First-principles data

| Compound | Space group | Case | Theory | Remark | Result |
|---|---|---|---|---|---|
| rhombohedral InWO<sub>2</sub> | #166 | - | DFT (r2SCAN) | - | elastic shear modulus 44 GPa; E 116 GPa |
| monoclinic Zn<sub>8</sub>Ge<sub>8</sub>Sb<sub>15</sub>Te | #5 | - | HSEsol | - | magnetic moment per atom 0.0 Bohr magnetons per atom |
| hexagonal HfFe<sub>6</sub>Ge<sub>4</sub>Si<sub>2</sub> | #191 | - | DFT (r2SCAN) | - | magnetic moment per atom 0.0 Bohr magnetons per atom |
| wurtzite boron phosphide | - | - | a search for surface states (r2SCAN) | - | calculated intrusion of empty surface bands into the bulk gap 0.73 eV; calculated extension of filled surface states into the gap from the valence band edge 0.00 eV; calculated total in-gap energy width of surface states 0.73 eV |
| N1 Pb1 Zr2 | P6_3/mmc, No. 194 | - | DFT (r2SCAN) | - | crystal density 9.36 g/cm³; energy relative to competing phases 44 meV atom⁻¹; atomisation energy per atom 5.85 eV per atom; N(E<sub>F</sub>) 0.46 per eV per atom |
| tetragonal Cd<sub>4</sub>BeS<sub>5</sub> | #82 | - | hybrid DFT (HSE06) | - | calculated direct band gap 2.60 eV; calculated band gap with SOC 2.57 eV |
| monoclinic Zn<sub>15</sub>SnO<sub>16</sub> | #8 | - | DFT (r2SCAN) | - | optical dielectric constant calculated with r2SCAN 5.17 |
| orthorhombic LiSbO<sub>3</sub> (lithium antimonate) | #52 | - | hybrid DFT (HSE06) | - | calculated E<sub>gap</sub> 4.3 eV |
| tetragonal CaMg<sub>2</sub>Si<sub>2</sub> | #123 | - | DFT (r2SCAN) | - | crystal density 2.26 g/cm³; energy relative to competing phases 45 meV atom⁻¹; atomisation energy per atom 3.29 eV per atom; N(E<sub>F</sub>) 0.28 per eV per atom |
| triclinic LiTl<sub>7</sub>Sn<sub>8</sub>P<sub>8</sub>S<sub>32</sub> | #1 | - | HSEsol | - | magnetic moment per atom 0.0 Bohr magnetons per atom |
| orthorhombic La<sub>4</sub>ON<sub>3</sub> | #65 | - | DFT (r2SCAN) | - | magnetic moment per atom 0.0 Bohr magnetons per atom |
| hexagonal Zr<sub>5</sub>AgPb<sub>3</sub> | #193 | - | DFT (r2SCAN) | - | volume per atom 22 Å^3/atom |
| Ti3Ru4Si | R-3m | - | DFT (r2SCAN) | - | magnetic moment per atom 0.0 Bohr magnetons per atom |
| BaHf4N6 | P21/m | - | hybrid DFT (HSE06) | - | calculated direct band gap 2.80 eV; calculated band gap with SOC 2.75 eV |
| monoclinic Y<sub>2</sub>FeCrO<sub>6</sub> | #14 | - | r2SCAN+rVV10 | - | elastic shear modulus 97 GPa; E 252 GPa |
| monoclinic SiC<sub>6</sub>P<sub>2</sub>H<sub>18</sub>Cl<sub>4</sub> | #14 | - | DFT (r2SCAN) | - | optical dielectric constant calculated with r2SCAN 2.83 |
| orthorhombic Sc<sub>5</sub>Si<sub>6</sub> | #65 | - | r2SCAN+rVV10 | - | crystal density 3.36 g/cm³; energy relative to competing phases 27 meV atom⁻¹; atomisation energy per atom 5.33 eV per atom; N(E<sub>F</sub>) 0.37 per eV per atom |
| Ba2P2O7 | Pnma | - | r2SCAN+rVV10 | - | B<sub>0</sub> 62 GPa |
| trigonal NaPd<sub>3</sub>InSn | #156 | - | DFT (r2SCAN) | - | magnetic moment per atom 0.0 Bohr magnetons per atom |
| monoclinic Ca<sub>2</sub>MnTaO<sub>6</sub> | #11 | - | hybrid DFT (HSE06) | - | volume per atom 12 Å^3/atom |
| Ca3TeO6 | R-3 | (11-20) surface | DFT (r2SCAN) | - | r²SCAN adsorption energy E<sub>ads</sub> of molecularly adsorbed H<sub>2</sub> -0.19 eV |
| tetragonal Cu<sub>7</sub>Be | #123 | - | DFT (r2SCAN) | - | B<sub>0</sub> 161 GPa |
| orthorhombic IrCuAl<sub>2</sub> | #67 | - | DFT (r2SCAN) | - | heat of formation -0.7 eV per atom |
| BaPtSn | Pnma | neutral Ba vacancy | DFT (r2SCAN) | - | vacancy-induced change in total magnetic moment 0.00 μ_B |
| Nb3NiSi3 | C2/m | (10-1) surface, no spin | DFT (PBEsol) | - | surface formation energy 2.4 J m-2 |
| tetragonal beta-bismuth(III) oxide | - | Sn dopant on a Bi site | the study of a defect in HSE06 (with r2SCAN's lattice and size correction) | - | E<sub>C</sub> − E<sub>D</sub> (HSE06) 0.54 eV; defect acceptor charge transition level (CTL) relative to E<sub>V</sub> from the HSE06 hybrid functional 2.21 eV; deepest defect level from the nearest band edge (HSE06) 0.54 eV |
| rhombohedral NiSi<sub>64</sub> | #166 | Ag interstitial | a hydrogen-like model (on r2SCAN's band mass) | a hydrogen-like estimate | donor transition level below the conduction band minimum 0.05 eV; deepest defect level measured from the nearest band edge 0.05 eV |
| orthorhombic La<sub>3</sub>IrO<sub>7</sub> | #63 | - | DFT (r2SCAN) | - | elongation ratio of the Wulff shape 1.05; degree of flatness of the equilibrium particle shape 1.06; largest {hkl} Wulff area fraction 36 %; area-weighted mean surface energy from the Wulff construction 1.031 J m-2; formation energy at a particle size of 5 nm -2.738 eV per atom; equilibrium morphology sphericity 0.92 |
| Mg2TiIr3 | Cmmm | (110) surface | DFT (r2SCAN) | - | work function φ 4.1 eV |
| Pb3(PO4)2 | C2/c | (100) surface | G0W0@r2SCAN, with the vacuum from r2SCAN | - | G₀W₀ ionisation potential (IP) 6.94 eV; G0W0 electron affinity 1.22 eV |
| rhombohedral CuNiS<sub>2</sub> | #160 | - | DFT (PBEsol) | - | B<sub>0</sub> 122 GPa |
| tetragonal BaCuSe<sub>2</sub> | #129 | (001) surface plane | DFT (r2SCAN) | - | r2SCAN-calculated oxygen adsorption energy ΔE_O 1.682 eV; r²SCAN adsorption energy of OOH 4.48 eV; atomic oxygen adsorption energy minus OOH adsorption energy from the r²SCAN meta-GGA -2.80 eV |